Calculated properties

According to rev-vdW-DF2, the band of the Si-H stretch of SiH bonded to three Si (the higher in wavenumber of 2 such; one mode per cell) at the reacting site after the step Si-H* + SiMe3(NMe2) → Si-SiMe3* + HNMe2 on Si(110):H with one H on every atop site (1.3 nm² cell) (remark: the product may have lower forms) has a harmonic frequency of 2151 cm⁻¹.

According to r2SCAN+rVV10, the band of the N-H stretch of NH bonded to Hf and Si (one mode per cell) at the reacting site after the step N-H* + Hf(NEtMe)4 → N-Hf(NEtMe)3* + HNEtMe on α-cristobalite SiO2(101) with 4.9 NH2 per nm² (1.6 nm² cell) (remark: such values missed their lab check in r2SCAN+rVV10; one of several forms of this termination; the product may have lower forms) has a harmonic frequency of 3469 cm⁻¹, a Morse estimate of the anharmonic vibrational wave number of 3312 cm⁻¹ and a vibrational wavenumber in the harmonic approximation with hydrogen exchanged for deuterium of 2532 cm⁻¹.